| Formula | Symmetry | Case | Theory | Remark | Result |
|---|---|---|---|---|---|
| aqueous conversion of [Mo(C2H4O7P2)(H2O)4]⁻ (octahedral, quartet, ligand bound by 2 phosphoryl O, protonated at alcohol O) to [Mo(C2H5O7P2)(OH)(H2O)3]⁻ (octahedral, quartet, ligand bound by 2 phosphoryl O, protonated at alcohol O and phosphoryl O) | - | balanced by liquid water; ligand, in any protonation state: 1-hydroxyethane-1,1-diphosphonate | ωB97M-V/SMD//B3LYP-D4 with 12 explicit outer waters and a learned potential's vibrations | not checked against measurements; unsure by about 10 kJ/mol | standard Gibbs free energy change at 25 °C 15.0 kJ mol⁻¹ |
| ordered Mg0.25Zn0.75Se | P-43m | interstitial argon (Ar_i), chemically ordered alloy | DD-RSH-CAM | the carriers may be the host's own; a lower state may be missing; the guest may have taken a host atom's site; this method missed its lab check | (2+/0) charge transition level above the VBM 1.01 eV; (2+/0) charge transition level below the CBM 2.37 eV |
| InGaAs2 | - | recoiling In atom, CuAu-ordered zinc blende structure, bonded to 4 As, 144-atom cell at 0 K, kicked along [-0.52 -0.3 1], 24° from pointing at a bonded neighbour, on a line that passes 1.1 Å from the As atom 2.4 Å ahead, one trajectory after a recoil of 17.2 eV | r²SCAN molecular dynamics | - | potential energy relative to the perfect crystal at 7.21 fs 0.84 eV; potential energy relative to the perfect crystal at 11.55 fs 2.35 eV; potential energy relative to the perfect crystal at 16.17 fs 4.59 eV; potential energy relative to the perfect crystal at 24.32 fs 5.99 eV; potential energy relative to the perfect crystal at 33.14 fs 3.87 eV; potential energy relative to the perfect crystal at 50.62 fs 4.77 eV |
| reaction Ir(EtCp)* + H* → Ir* + EtCpH* on Ir(100) | - | EtCpH: 1-ethylcyclopentadiene | optB88-vdW//rev-vdW-DF2 | this method puts whole depositions too far uphill | energy change of the surface reaction, each species adsorbed on its own 0.67 eV |
| thermal atomic layer deposition of Ti5Si3 on the Si/Ti-terminated Ti5Si3(0001) surface using sequential Ti(N(CH3)2)4, Si2Cl6 and H2 pulses | - | doses: 10 Pa for 2 s then 100 Pa for 10 s then 100 Pa for 10 s, with 5 s purges | a mean-field microkinetic model on rev-vdW-DF2 (worse than guessing on published processes) | this model missed its lab check; the model has no sink for the precursor's carbon, so any that stays limits growth; some by-products' volatility is assumed; no growth of Ti5Si3; that may be false, as this functional puts deposition too far uphill | net number of Si atoms deposited per unit area per cycle at 200 °C 0.00 atoms/nm²; net number of Ti atoms deposited per unit area per cycle at 200 °C -0.0081 atoms/nm² |
| amorphous phase of In-Ga-Zn-O with 3:2:1 cation stoichiometry | - | In atom (bonded to 6 O; 3.13 Å from the defect) at interstitial H (charge -1; as a hydroxyl; nearest metals Zn at 2.4 Å, Zn at 2.6 Å, Ga at 2.7 Å, In at 2.7 Å and In at 3.0 Å) | LAK on r²SCAN geometries | such values missed their lab check, which had only other elements; a learned potential made the glass; metals trap two of the electrons, and in HSE06 such forms are almost never as stable as charge +1; includes a lasting rearrangement of the glass | ¹¹⁵In quadrupole coupling C_Q (eQV_zz/h) 209 MHz |
| bare wurtzite ZnO(10-10) surface | - | F atom (bonded to Mo; F-Mo 1.85 Å) of intact adsorbed MoF6, areal coverage of 0.75 per square nanometer | r²SCAN ΔSCF on r²SCAN+rVV10 geometries | its lab check passed, but had no case like this; at best metastable, as a reacted form is lower; a bond of the surface opens; less sure, as electrons probably drifted into a level that the hole pulls down | F 1s core ionization energy (relative to the vacuum level of the surface with no adsorbate, calibrated using one experimental peak) 689.49 eV |
| a-InGaO (In:Ga = 1:2) | - | O atom (of a hydroxyl; neighbours Ga at 1.90 Å (which has 4 O), Ga at 1.95 Å (5 O); H at 1.002 Å; 1.0 Å from the defect) at interstitial H (charge +1; as a hydroxyl; nearest metals Ga at 2.2 Å, Ga at 2.4 Å, Ga at 2.5 Å, In at 2.9 Å and Ga at 3.3 Å) | r2SCAN meta-GGA | such values missed their lab check; a learned potential made the glass; the sign means little, as η is near 1 | nuclear quadrupole coupling constant C_Q of ¹⁷O 4.92 MHz; EFG asymmetry parameter η 0.91 |